## Ba2CN2Br2 (space group C2/m)
DFT (r2SCAN) results
volume: 26.8 Å³/atom

## monoclinic N₂S₃Cl₂ (thiodithiazyl dichloride) (space group P2₁, No. 4), ultrathin sheet, 2-layer stack
HSE06+D3 results
calculated smallest direct gap: 2.766 eV
hole mass (harmonic mean over directions): 1.761 m_e

## tetragonal Mo₂RuAl₅ (space group P4/mmm, No. 123), neutral Al vacancy (VAl) (next to 8 Al and 4 Mo), periodic cell with 32 atoms
DFT (PBEsol) results
density of states within about 0.4 eV of the Fermi level: 0.739 states/eV per atom

## tetragonal BaPb₂PdO₄ (space group I4/mmm, No. 139)
DFT (PBEsol) results
reflectance at 589 nm: 34.03 %
refractive index at 589 nm: 3.593
extinction coefficient at 589 nm: 0.832
refractive index at 193 nm: 1.179
extinction coefficient at 193 nm: 1.778

## A15 Nb3Si (space group Pm-3n), Mg substituting for Si, 1 in 8
DFT (PBEsol) results
substitution energy: 2.80 eV

## rhombohedral RhCo₃Pt(112̄0) slab (space group R3m, No. 160), t_film = 6.5 Å
DFT (r2SCAN) results
work function: 4.61 eV

## rhombohedral Sc₄PdCu₂Ga(101̄0) slab (space group R3̄m, No. 166), t_film = 4.0 Å
PET-OMat-S (machine-learned potential) results
surface energy: 1.33 J/m2

## hexagonal TiFeP(101̄0) slab (space group P6̄2m, No. 189), t_film = 5.1 Å
hybrid DFT (HSE06) results
remark: doubtful
work function: 3.60 eV

## Sr2Zn3O5, (010) film, about 8 Å thick (on the ordered crystal's own axes), with Mg for the outermost Zn
sX-LDA results
electron affinity: 2.37 eV

## monoclinic Na₅Cl₄Br(110) slab (space group C2/m, No. 12), t_film = 15.1 Å
HISS results
electron affinity: 1.61 eV

## cubic Ta₃Ru (space group Fm3̄m, No. 225)
hybrid DFT (HSE06) results
density of states within about 0.2 eV of the Fermi level: 0.548 states/eV per atom
mean Fermi velocity: 5.482 10⁵ m/s

## monoclinic Ga₂AlInAs₂Sb₂ (space group C2/m, No. 12)
PET-OMAD-S (machine-learned potential) results
longitudinal speed of sound in a polycrystal: 3.905 km/s
transverse speed of sound in a polycrystal: 2.105 km/s
elastic Debye temperature: 231.7 K

## Al4Zr2C5 (space group R-3m), Mn substituting for Al (site 1 of 2), 1 in 12
hybrid DFT (HSE06) results
density of states within about 0.4 eV of the Fermi level: 0.084 states/eV per atom
spin polarisation near the Fermi level: 28.49 %
net spin moment of the cell: 2.175 μB
largest spin moment on one atom: 2.223 μB

## monoclinic LaY₂Ga₃N₆ (space group C2, No. 5)
PET-OMAD-S (machine-learned potential) results
bulk modulus: 139 GPa

## tetragonal Ga₂PBi(110) slab (space group I4̄2d, No. 122), t_film = 10.4 Å
HISS results
calculated smallest direct gap: 1.439 eV

## monoclinic BaFeCuGa₅ (space group C2/m, No. 12)
PET-OMat-S (machine-learned potential) results
volume: 19.3 Å³/atom